GaInAsSb in P3m1, (11-20) surface, 8.6 Å film by r2SCAN meta-GGA (remark: doubtful: it includes the strain energy of another functional's geometry) → surface energy 0.48 J/m²
ordered CsK<sub>0.5</sub>Rb<sub>0.5</sub>S<sub>3</sub> in Cm, (0 1 0) face, film thickness 15.3 Å by vdW-DF-cx (remark: doubtful: it includes the strain energy of another functional's geometry) → surface energy 0.40 J/m²
hexagonal close-packed sodium, (0001) face, film thickness 12.4 Å by SevenNet-0 (machine-learned potential) → surface energy 0.10 J/m²; vs experiment: Na (bcc, Im-3m): mean surface energy 0.273 J/m² (polycrystal, ultrasonic measurement)
Ni<sub>2</sub>Cu<sub>5</sub> in C2/m, (0 0 1) face, film thickness 14.9 Å by MACE-MPA-0 (machine-learned potential) → surface energy 1.77 J/m²
beta-Sn3N4 in P63/m, (0001) surface, 5.2 Å film by r2SCAN meta-GGA (remark: doubtful: it includes the strain energy of another functional's geometry) → surface energy 1.86 J/m²
zuktamrurite (iron diphosphide), (0 1 0) face, film thickness 8.5 Å by PW91 (remark: doubtful: it includes the strain energy of another functional's geometry) → surface energy 1.70 J/m²
ZrNiGe2 in Pmn21, (100) surface, 7.9 Å film by rSCAN (remark: doubtful: it includes the strain energy of another functional's geometry) → surface energy 1.34 J/m²
hafnium mononitride in P6<sub>3</sub>/mmc, (10-10) face, film thickness 8.1 Å by DFT (PBE) (remark: doubtful: it includes the strain energy of another functional's geometry) → surface energy 2.17 J/m²